| Compound | System | Theory | Result |
|---|---|---|---|
| layered hexagonal (held flat) Ga0.75Sc0.25N with O on 12.5% of the anion sites and compensating vacancies on 4.17% of the cation sites | stress-free, one quasi-random Ga34Sc12N42O6 cell | r2SCAN+rVV10 | effective coordination number (ECN) of Ga 4.0; d_mean(Ga), bond length 1.981 Å; effective coordination number (ECN) of Sc 4.7; d_mean(Sc), bond length 2.111 Å; effective coordination number (ECN) of N 4.0; d_mean(N), bond length 2.011 Å |
| wurtzite GaN alloyed with Sc at 33.3% of the cation sites | (0001) layer biaxially strained by 0%, one Ga32Sc16N48 quasirandom cell, no configurational averaging | r2SCAN+rVV10 | effective coordination number (ECN) of Ga 4.0; d_mean(Ga), bond length 1.960 Å; effective coordination number (ECN) of Sc 4.0; d_mean(Sc), bond length 2.076 Å; effective coordination number (ECN) of N 3.9; d_mean(N), bond length 1.991 Å |
| zinc blende GaN with Ca on 4.17% of the cation sites and Ta on 2.08% of the cation sites | stress-free, one quasi-random Ga45Ca2TaN48 cell | r2SCAN+rVV10 | effective coordination number (ECN) of Ga 4.0; d_mean(Ga), bond length 1.948 Å; effective coordination number (ECN) of Ta 4.0; d_mean(Ta), bond length 1.947 Å; effective coordination number (ECN) of Ca 4.0; d_mean(Ca), bond length 2.221 Å |
| wurtzite Ga0.75Sc0.25N alloyed with In at 2.08% of the cation sites | zero external stress, random alloy modelled by one Ga35Sc12InN48 SQS | r2SCAN+rVV10 | effective coordination number (ECN) of Ga 4.0; d_mean(Ga), bond length 1.956 Å; effective coordination number (ECN) of Sc 4.0; d_mean(Sc), bond length 2.076 Å; effective coordination number (ECN) of In 4.0; d_mean(In), bond length 2.122 Å |
| rock salt GaN with Hf on 6.25% of the cation sites and compensating vacancies on 2.08% of the cation sites | stress-free, one quasi-random Ga44Hf3N48 cell | r2SCAN+rVV10 | effective coordination number (ECN) of Ga 5.9; d_mean(Ga), bond length 2.108 Å; effective coordination number (ECN) of Hf 5.9; d_mean(Hf), bond length 2.165 Å; effective coordination number (ECN) of N 5.8; d_mean(N), bond length 2.112 Å |
| beryllium- and tin-codoped wurtzite GaN, with 4.17% and 4.17% of cation sites occupied, respectively | zero external stress, random alloy modelled by one Ga44Be2Sn2N48 SQS | r2SCAN+rVV10 | effective coordination number (ECN) of Ga 4.0; d_mean(Ga), bond length 1.944 Å; effective coordination number (ECN) of Be 4.0; d_mean(Be), bond length 1.820 Å; effective coordination number (ECN) of Sn 4.0; d_mean(Sn), bond length 2.045 Å |
| layered hexagonal (held flat) GaN with Zn on 12.5% of the cation sites and Zr on 12.5% of the cation sites | stress-free, one quasi-random Ga36Zn6Zr6N48 cell | r2SCAN+rVV10 | effective coordination number (ECN) of Ga 3.6; d_mean(Ga), bond length 1.951 Å; effective coordination number (ECN) of Zr 4.3; d_mean(Zr), bond length 2.093 Å; effective coordination number (ECN) of Zn 3.6; d_mean(Zn), bond length 2.032 Å |
| wurtzite GaN with Dy on 16.7% of the cation sites | stress-free, one quasi-random Ga40Dy8N48 cell | r2SCAN+rVV10 | effective coordination number (ECN) of Ga 4.0; d_mean(Ga), bond length 1.959 Å; effective coordination number (ECN) of Dy 4.0; d_mean(Dy), bond length 2.219 Å; effective coordination number (ECN) of N 3.7; d_mean(N), bond length 1.978 Å |
| calcium- and silicon-codoped wurtzite GaN, with 8.33% and 8.33% of cation sites occupied, respectively | (0001) layer biaxially strained by -2%, one Ga40Ca4Si4N48 quasirandom cell, no configurational averaging | r2SCAN+rVV10 | effective coordination number (ECN) of Ga 3.9; d_mean(Ga), bond length 1.927 Å; effective coordination number (ECN) of Ca 4.0; d_mean(Ca), bond length 2.213 Å; effective coordination number (ECN) of Si 3.9; d_mean(Si), bond length 1.776 Å |